DFT results

Crystal	Symmetry	System	Functional	Remark	Result
cyclo[CH(SiCl)CHCHCHCH] adsorbed on Si-terminated ZrSi2(021) (axes c < a < b)	-	-	optB88-vdW//rev-vdW-DF2	the same calculation in rev-vdW-DF2 missed its lab check	formation energy (against HCl(g), SiH4(g), CH4(g) and H2(g)) 3.95 eV
amorphous In-Ga-Zn-O (In:Ga:Zn = 2:1:3)	-	Ga atom (neighbours O at 1.83, 1.85 and 1.85 Å; H at 1.68 Å; nearest metal In at 3.04 Å; 1.68 Å from the defect) at an O vacancy holding one H (charge +1; as H on metal; the missing O was bonded to 1 In, 1 Ga and 2 Zn; nearest metals Ga at 1.8 Å, Zn at 2.0 Å, Zn at 2.4 Å, In at 2.6 Å and Zn at 3.5 Å)	HSE06 on r2SCAN geometries	such values missed their lab check; a learned potential made the glass	quadrupole coupling C_Q of ⁷¹Ga -10.0 MHz; field-gradient asymmetry η 0.53
gaseous c-C3F6O	-	name: hexafluoropropylene oxide	r2SCAN-D4//ωB97X-D3(BJ)	not checked against measurements	adiabatic ionization energy (the cation is rearranged) 10.41 eV; adiabatic electron affinity (the anion is rearranged) 2.04 eV; anion vertical detachment energy (the anion is rearranged) 4.60 eV
amorphous InGaZnO$_4$ cooled from the melt at 3 K/ps	-	O atom (neighbours Zn at 1.99 Å (which has 4 O), Zn at 2.04 Å (4 O), Zn at 2.08 Å (5 O), In at 2.20 Å (6 O); 2.51 Å from the defect) at interstitial H (charge -1; as H on metal; nearest metals Zn at 1.6 Å, Zn at 1.9 Å, In at 2.5 Å, Zn at 2.7 Å and In at 2.8 Å)	LAK ΔSCF on r2SCAN geometries	not checked against measurements; a learned potential made the glass; usually not the lowest form at this charge; includes a lasting rearrangement of the glass; without the cell's charged background, about 0.2 eV higher per unit of positive charge	core-level O 1s binding-energy shift (relative to its element's mean in the defect-free film) -0.62 eV
BaMg$_2$Sn$_2$	P4/nmm	r2SCAN-relaxed structure	PBEsol	-	product ρλ of resistivity and mean free path (constant mean free path, along a) 29.6 ×10⁻¹⁶ Ω m²; product ρλ of resistivity and mean free path (constant mean free path, along c) 250 ×10⁻¹⁶ Ω m²; product ρλ of resistivity and mean free path (constant mean free path, from the conductivity's mean over directions) 41.9 ×10⁻¹⁶ Ω m²
SnF$_4$ (001)	-	reaction Sn* + 4 F* + HCl(g) → Sn vacancy + SnF3Cl(g) + HF(g) at a top Sn atom (originally bonded to 6 F), surface area of 1.65 nm² per cell	RPBE//r2SCAN+rVV10	r2SCAN+rVV10 missed its lab check on which materials etch	overall reaction energy per atom removed 1.08 eV
SiO$_2$ on strained Si$_{0.75}$Ge$_{0.25}$(001), lattice-matched in-plane to Si	-	Si dangling bond (backed by two Si and one Ge, a centre of the Pb family) near the interface, 0.9 Å into the Si0.75Ge0.25 from interface 1, total charge 0, reaction: Si-H + HCl → Si-Cl + H2	HSE06 + transition-state theory with a kT/h prefactor	one path at one site in one model; not checked against measurements	log10 of the zero-point-corrected forward rate per second (at 125 °C) 1.7; log10 of the zero-point-corrected forward rate per second (at 400 °C) 6.5; log10 of the zero-point-corrected reverse rate per second (at 125 °C) -8.6; log10 of the zero-point-corrected reverse rate per second (at 400 °C) 0.4
Ru	P6$_3$/mmc	solute Mo on the (0001) surface, A step (close-packed, square microfacet) of the unreconstructed stepped (01$\bar{1}$9) surface, 10.5 Å mean terrace width, A/B steps alternating, 1 Mo every 8.1 Å along the step, referenced to substitutional Mo on a mid-terrace Ru site in the top layer	PBEsol	not checked against measurements	site energy (in place of a step-edge Ru atom) 0.06 eV; site energy (in place of a top-layer Ru atom at the step's foot) -0.16 eV; site energy (attached to the step as an adatom, with the extra Ru atom at the bulk's energy) 0.26 eV; site energy (as an adatom on the terrace, with the extra Ru atom at the bulk's energy) 1.53 eV
rhombohedral MoS$_2$	-	tin dopant on a sulfur site ($\mathrm{Sn_{S}}$), site 3a, first shell 3 × Mo at 2.40 Å on average, in the dopant's best-case growth limit, with Sn at 0 eV and S at -1.49 eV versus their elemental reference phases	r2SCAN+rVV10 with HSE06 band edges	not converged with the cell's size; not checked against measurements	formation energy with Fermi level at valence band top (charge +1) 1.53 eV; formation energy with Fermi level at valence band top (charge 0) 1.67 eV; formation energy with Fermi level at valence band top (charge -1) 2.28 eV; formation energy with Fermi level at valence band top (charge -2) 3.24 eV; formation energy with Fermi level in mid gap 1.56 eV
dimerized Si$_{0.5}$Ge$_{0.5}$(100)-(2×1) with all dimer atoms singly capped by chlorine	-	etch step (*Ge)(*Si)GeCl2 + Cl2(g) → (*Ge)GeCl3 + *SiCl (Cl2 breaking the Ge-Si back bond; once the site has reacted with 1 Cl2), at the Ge that starts bonded to Cl at 2.18, Cl at 2.27, Si at 2.44 and Ge at 2.52 Å, whose 2.44 Å bond breaks, 1.22 nm² cell	r2SCAN+rVV10	includes the strain of a crowded layer; one random arrangement of the alloy	zero-point correction to the reaction energy (from the separated reactants to the product) 0.05 eV
amorphous InZnO_x (In/Zn = 1/3)	-	In atom (bonded to 5 O; 3.99 Å from the defect) at an O vacancy holding one H (charge -1; as H on metal; the missing O was bonded to 1 In and 3 Zn; nearest metals Zn at 2.0 Å, Zn at 2.1 Å, Zn at 2.4 Å, In at 2.5 Å and Zn at 3.1 Å)	HSE06 on r2SCAN geometries	such values missed their lab check, which had only other elements; a learned potential made the glass; it may ionize in a larger cell; metals trap two of the electrons, and in HSE06 such forms are almost never as stable as charge +1; includes a lasting rearrangement of the glass	quadrupole coupling C_Q of ¹¹⁵In -160 MHz
amorphous In-Ga-Zn-O (In:Ga:Zn = 4:1:1)	-	In atom (bonded to 6 O; 2.67 Å from the defect) at interstitial H (charge -1; as a hydroxyl; nearest metals In at 2.5 Å, Zn at 2.6 Å, In at 2.7 Å, In at 2.7 Å and In at 3.0 Å)	HSE06 on r2SCAN geometries	such values missed their lab check, which had only other elements; a learned potential made the glass; it may ionize in a larger cell; metals trap two of the electrons, and in HSE06 such forms are almost never as stable as charge +1	quadrupole coupling C_Q of ¹¹⁵In 143 MHz
polar orthorhombic (Pca21) ZrO2	-	(001) film at +1% biaxial strain, single domain, axis 1 the long one and 3 along the polarization as counted from fluorite	r2SCAN+rVV10	not checked against measurements	piezoelectric constant e33 -1.98 C/m²; piezoelectric constant e31 -2.26 C/m²; piezoelectric constant e32 -2.01 C/m²; piezoelectric constant e15 -0.39 C/m²; piezoelectric constant e24 0.66 C/m²
Si-I	-	nickel at a substitutional site ($\mathrm{Ni_{Si}}$), charge +1, spin 1/2, about C3v symmetry, nucleus: Si with 1 Ni at 2.28 Å and 3 Si at 2.36 Å, 2.28 Å from the atom with the most spin	HSE06	sensitive to the k-mesh; the isotropic part lacks core polarization	isotropic ²⁹Si hyperfine coupling a -117 MHz; axial ²⁹Si hyperfine coupling b (A∥ = a + 2b) -30.3 MHz
polar Pca2₁ ZrO$_2$ containing Al on 6.25% of cation sites together with compensating O-site vacancies on 1.56% of O sites	-	(001) film biaxially strained by +2%, one Zr$_{30}$Al$_2$O$_{63}$ SQS, P reversal in 32 f.u., lowest path found, path unconstrained	r2SCAN+rVV10	not checked against measurements; the polar phase is strongly distorted	switching barrier 56.1 meV per formula unit
WCl$_5$ on unpassivated, bare Co(0001)	-	1.19 intact molecules per nm²	vdW-DF2	-	shortest bond from adsorbate W to surface Co 2.49 Å
amorphous Si3N4 with 4.3 NH2 and 4.3 NH per nm²	-	inhibitor layer of 1-octanethiol (bound by OctSH + NH2* → C8H17S* + NH3), 1.16 nm² cell	rev-vdW-DF2//r2SCAN+rVV10	r2SCAN+rVV10 missed its lab check on layers' densities and losses; one patch of a glass that a learned potential made; the slab has a lower form; this layer may not form	saturation coverage (until sites run out or further molecules gain over 0.6 eV less than the first) 3.4 molecules per nm²
hafnon (HfSiO$_4$)	-	boron dopant on a silicon site ($\mathrm{B_{Si}}$), charge +1, spin 1, about C2v symmetry, nucleus: Si with 4 O at 1.62 to 1.63 Å, 3.53 Å from the atom with the most spin, mean of 2 alike	DD-PBE0 on HSE06 geometries	a lower, rearranged state exists; the isotropic part lacks core polarization	isotropic ²⁹Si hyperfine coupling a 0.62 MHz; axial ²⁹Si hyperfine coupling b (A∥ = a + 2b) -0.27 MHz
rock salt ZnO with Sr on 8.33% of the cation sites	-	stress-free, one quasi-random Zn44Sr4O48 cell	r2SCAN	the same calculation in r2SCAN+rVV10 missed its lab check	energy relative to the wurtzite phase 199.0 meV per formula unit
gaseous Al(iBu)2	-	name: diisobutylaluminium	ωB97M-V//ωB97X-D3(BJ)	-	Al 3p share of the extra electron's orbital in the relaxed anion 39 %; Al 3s share of the extra electron's orbital in the relaxed anion 31 %; C 2p share of the extra electron's orbital in the relaxed anion 12 %; H 1s share of the extra electron's orbital in the relaxed anion 6 %; C 2s share of the extra electron's orbital in the relaxed anion 4 %; share of the extra electron's orbital in the relaxed anion that lies outside the free atoms' occupied shells 8 %
reaction Ni(acac)2* → Ni(acac)* + acac* on Al/Ni-terminated NiAl(110) precovered with 2.4 CH3 per nm²	-	1.64 nm² cell, acac: acetylacetonate	harmonic transition-state theory on rev-vdW-DF2	this method missed its lab check on clean surfaces' barriers; only an estimate, as no saddle converged; may be too fast, as any rise to the separated fragments isn't counted	log10 of the forward rate constant in s⁻¹ (200 °C) 7.4; log10 of the forward rate constant in s⁻¹ (300 °C) 8.3; log10 of the forward rate constant in s⁻¹ (400 °C) 9.0
dissociative ionization of gaseous Sn(SiH$_3$) to Sn + SiH$_3$⁺ + 2 e⁻ by electron impact	-	-	PBE0-D3(BJ)//ωB97X-D3(BJ)	not checked against measurements; an atom's spin-orbit lowering may be too small	thermochemical threshold energy at 0 K 10.39 eV
amorphous TiO2 with 4.1 OH per nm²	-	bis(cyclopentadienyl)dimethylhafnium adsorbed, 1.46 nm² cell, gas at 10 Pa	transition-state theory on rev-vdW-DF2//r2SCAN+rVV10	not checked against measurements; one patch of a glass that a learned potential made	log10 of the equilibrium fractional coverage by the intact molecule, ignoring reactions (250 °C) -6.4
clean GaAs(110) surface	-	O atom (bonded to H and C) of intact adsorbed acetic acid, 0.74 nm⁻² coverage	r2SCAN ΔSCF on r2SCAN+rVV10 geometries	its lab check passed, but had no case like this; less sure, as electrons probably drifted into a level that the hole pulls down	core-level O 1s binding energy (from the vacuum level of the adsorbate-free surface, calibrated to one measured line) 538.98 eV